r2SCAN meta-GGA gives a neutral Ga vacancy (9-fold site) in CoGa5 [I4/mcm] (24-atom cell, Co-rich) a formation energy E_f of 0.39 eV.
vdW-DF3-opt2 predicts that As_Te (site 2 of 4) in ordered Cd₀.₈Zn₀.₂S₀.₂Te₀.₈ [Cm] (site fraction 1/12) has a calculated maximum bandgap in the neighbourhood of the Fermi energy of 0.320 eV and a calculated highest occupied to lowest unoccupied eigenvalue gap of 0.000 eV.
vdW-DF-cx predicts that Ag₂CuTaTe₄ [P-42m] has an enthalpy of formation of -0.02 eV/atom.
TM gives a neutral Zn vacancy (8-fold site) in Ca2Pt4Zn3Sn [P-4m2] (30-atom cell, from the pure elements) (remark: doubtful: it includes the strain energy of another functional's geometry) a formation energy E_f of 1.42 eV.
r2SCAN+rVV10 gives NaBa2Sr2Ta3O12 [Fmmm] a CBM effective mass of 0.78 m_0.
rev-vdW-DF2 gives ordered In₀.₂₅Ga₀.₅Al₀.₂₅P [Pm] a calculated maximum bandgap in the neighbourhood of the Fermi energy of 1.082 eV and a calculated highest occupied to lowest unoccupied eigenvalue gap of 1.082 eV.
r2SCAN meta-GGA predicts that a SrIrZnSn(11-20) slab [R3m] (6.6-Å-thick slab) has a work function Φ of 3.39 eV.
optB88-vdW predicts that a ScHfAu₄(010) slab [C2/m] (7.0-Å-thick slab) has a density of states within about 0.2 eV of the Fermi energy of 0.668 states/eV per atom.
HSE06 hybrid DFT predicts that the (10-10) surface of Ca2Cu3Zn [P63/mmc] (13.8 Å film) has a work function Φ of 2.55 eV.
DFT (PBEsol) gives the (11-20) surface of Co3Ag [P-6m2] (3.9 Å film) an E_surf of 2.06 J/m².
EAM (force field) predicts that Co₂Pt₂Ni₃ [R-3m] has a V/N of 12.0 Å^3/atom.
r2SCAN meta-GGA gives a Sr₂IrZn(11-20) slab [R3m] (6.5-Å-thick slab) a work function Φ of 2.89 eV.
BLYP gives a (001) film of RbTiSe2 (about 8 Å thick (on the ordered crystal's own axes)) an ionization potential (IP) of 3.74 eV.
HSE06 hybrid DFT gives O_F (next to 8 F, 1 La, 1 Na and 2 Sr) in NaSrLaF₆ [P3] (16.7% O doping) a lattice constant a of 6.304 Å, a lattice constant c of 3.859 Å, an average bond length at the dopant site (12 nearest neighbors) of 2.812 Å and a change in average atomic volume of 2.115 %.
r2SCAN+D3(BJ) predicts that S_Sn (q = 0) (site 2 of 2) in ordered NbSnS₃.₅Se₀.₅ [P3m1] (supercell of 36 atoms) has a mean outward NN displacement Δr around the defect of -0.106 Å and a maximum change in position of a host atom of 0.114 Å.
DFT (PBEsol) predicts that V_Ti (q = 0) (site 2 of 3) in Ti₅TaN₆ [C2/m] (supercell of 36 atoms) has a density of states within about 0.4 eV of the Fermi energy of 0.386 states/eV per atom.
r2SCAN+rVV10 gives P_Al in pseudobrookite-type aluminium titanate (site fraction 1/12) (remark: doubtful: the cell isn't fully relaxed) a calculated maximum bandgap in the neighbourhood of the Fermi energy of 1.974 eV and a calculated highest occupied to lowest unoccupied eigenvalue gap of 1.534 eV.
optB88-vdW gives Sr₂Pd₃AlSi₄ [P-4m2] a density of states within about 0.4 eV of the Fermi energy of 0.379 states/eV per atom.
optB86b-vdW predicts that a neutral Hf vacancy (site 2 of 3) in Hf3ZrSe7Te [P3m1] (36-atom cell, from the pure elements) (remark: doubtful: it includes the strain energy of another functional's geometry) has a formation energy E_f of 7.15 eV.
r2SCAN+rVV10 predicts that a nanosheet of TaMoReSe₆ [Cm] (3 ML) (remark: doubtful) has an E_vac − E_CBM of 4.32 eV.
v2-sregTM gives Sc3HfAl8 [R3m] a density of states within about 0.4 eV of the Fermi energy of 0.488 states/eV per atom.
r2SCAN+rVV10 gives Inᵢ (q = 0) in ordered In₀.₅Al₀.₅I₂ [P2₁/m] (supercell of 24 atoms) a maximum change in position of a host atom of 0.830 Å.
HSEsol predicts that a nanosheet of AuPS₂ [Pm] (layer number N = 1) (remark: doubtful) has an ionization potential (IP) of 5.36 eV.
r2SCAN meta-GGA predicts that Si₇C₅ [Pm] has a lattice constant a of 5.219 Å, a unit-cell parameter b of 2.951 Å and a lattice constant c of 9.158 Å.